Calculated properties

When a (110) slab of monoclinic OsRuAs4 (P2/m) (10.6 Å thick film) is calculated with DFT-LDA (remark: doubtful: it includes the strain energy of another functional's geometry), the specific surface energy is 1.58 J m⁻². When a (001) slab of rock salt calcium telluride (12.6 Å thick film) is calculated with GGA-PBEsol, the specific surface energy is 0.35 J m⁻². We ran PET-OMat-S (machine-learned potential) on a (100) slab of β-strontium disilicide (I41/amd) (6.6 Å thick film) and found that its specific surface energy is 0.77 J m⁻². We ran MACE-MPA-0 (machine-learned potential) on a (11-20) slab of TiP-type zirconium monoarsenide (P63/mmc) (9.5 Å thick film) and found that its specific surface energy is 1.33 J m⁻². We ran r²SCAN on a (110) slab of tetragonal Ti2HfCN2 (I4/mmm) (4.4 Å thick film) (remark: doubtful: it includes the strain energy of another functional's geometry) and found that its specific surface energy is 1.61 J m⁻². When a (11-20) slab of trigonal Si2CGe (P3m1) (5.1 Å thick film) is calculated with GGA-PBE (remark: doubtful: it includes the strain energy of another functional's geometry), the specific surface energy is 0.64 J m⁻². We ran vdW-DF2 on a (010) slab of orthorhombic CoNiGeSi (Pmc21) (11.7 Å thick film) (remark: doubtful: it includes the strain energy of another functional's geometry) and found that its specific surface energy is 1.52 J m⁻². When the (100) surface of rammelsbergite (NiAs2) (Pnnm) (4.7 Å film) is calculated with DFT-LDA, the specific surface energy is 1.75 J m⁻². We ran PET-OMat-S (machine-learned potential) on a (010) slab of orthorhombic TaTiSi2 (Pmc21) (5.0 Å thick film) and found that its specific surface energy is 2.42 J m⁻². We ran PET-OMat-S (machine-learned potential) on the (11-20) surface of CdZnSeTe (R3m) (4.3 Å film) and found that its specific surface energy is 0.19 J m⁻². When a (100) slab of orthorhombic CoNiSi (Pnma) (9.8 Å thick film) is calculated with GGA-PBEsol, the specific surface energy is 2.58 J m⁻². We ran PET-OMAD-S (machine-learned potential) on a (010) slab of orthorhombic WMo2 (Cmmm) (13.2 Å thick film) and found that its specific surface energy is 3.25 J m⁻². We ran GGA-PBEsol on a (010) slab of pyrite-type palladium diselenide (12.5 Å thick film) (remark: doubtful: it includes the strain energy of another functional's geometry) and found that its specific surface energy is 0.47 J m⁻². We ran PW91 on a (11-20) slab of trigonal InGaNAs (P3m1) (7.1 Å thick film) (remark: doubtful: it includes the strain energy of another functional's geometry) and found that its specific surface energy is -0.20 J m⁻². We ran GGA-PBEsol on the (100) surface of Co3NiSi4 (P21) (8.9 Å film) (remark: doubtful: it includes the strain energy of another functional's geometry) and found that its specific surface energy is 2.67 J m⁻². We ran SevenNet-l3i5 (machine-learned potential) on a (110) slab of cubic gadolinium monosulfide (GdS) (Fm-3m) (3.9 Å thick film) (remark: not the ground state) and found that its specific surface energy is 1.05 J m⁻².